DFT results

formula & symmetry & case & method & remark & result \\
\hline
SrHOI & P6$_3$mc & - & r2SCAN+D3(BJ) & without LO-TO splitting & highest-frequency Γ mode without LO–TO splitting 3715 cm^-1 \\
hafnium ditelluride (HfTe$_2$) & P6$_3$mc & - & r2SCAN+D3(BJ) & - & density of states within about 0.2 eV of the Fermi energy 0.189 states/eV per atom \\
In$_2$Ga$_2$S$_3$Se & R3m & biaxially strained by +1% in the (0001) plane & HSE06+D3(BJ) & without LO-TO splitting & highest-frequency Γ mode without LO–TO splitting 329 cm^-1 \\
MoAu$_3$ & Pmmn & - & AM05 & - & density of states within about 0.2 eV of the Fermi energy 1.035 states/eV per atom; DOS spin polarization near E$_F$ 46.00 %; highest spin magnetic moment among all atomic sites 0.687 Bohr magnetons \\
Ti$_3$TaC & Pm$\bar{3}$m & - & PBEsol & - & V/N 15 Å^3/atom \\
Mg$_2$Zn$_4$Se$_3$S$_2$Te & P1 & - & r2SCAN+SOC & - & V/N 24 Å^3/atom \\
SnPb$_3$Cl$_8$ & Cm & - & HSE06 & doubtful: it includes the strain energy of another functional's geometry & ΔE$_{mix}$ vs. P21/m PbCl$_2$ and P21/m SnCl$_2$ 2.941 meV per atom \\
TiPt$_2$Al & Fm$\bar{3}$m & - & mBEEF & - & V/N 15 Å^3/atom \\